Computed values

formula  case  theory  total sodium spin population [electrons]  total oxygen spin population [electrons]  total zinc spin population [electrons]
zinc oxide (ZnO)  Na at the Zn position adjacent to Na at the Zn position, charge -1, spin 1/2, about Cs symmetry  r2SCAN on HSE06 geometries  0.00  0.90  0.09